{"formula": "bilayer of HfSSe (S-Hf-Se from the bottom) on HfSSe (Se-Hf-S from the bottom) with its upper layer shifted 7/12 of the cell's long diagonal from AcB BaC stacking", "case": "sites lettered from the bottom, anions in capitals, AcB CbA is at 1/3", "xc": "r2SCAN+rVV10", "remark": "not checked against measurements", "energy relative to AcB CbA stacking [meV per unit cell]": -8.88, "interlayer spacing between the facing atomic planes [Å]": 3.105}
{"formula": "bilayer of BiTeBr (Te-Bi-Br from the bottom) on BiTeBr (Br-Bi-Te from the bottom) in AcB BaC stacking", "case": "stacking order: bottom → top, anions: uppercase", "xc": "r2SCAN+rVV10", "remark": "not checked against measurements", "energy relative to AcB CbA stacking [meV per unit cell]": 88.90, "interlayer spacing between the facing atomic planes [Å]": 4.095}
{"formula": "a bilayer of BiTeCl (Te-Bi-Cl from the bottom) on BiTeCl (Cl-Bi-Te from the bottom) midway between AcB CbA and AcB AcB stacking", "case": "sites lettered from the bottom, anions in capitals", "xc": "DFT (LDA)", "remark": "not checked against measurements", "energy relative to AcB CbA stacking [meV per unit cell]": 13.96, "interlayer spacing between the facing atomic planes [Å]": 3.169}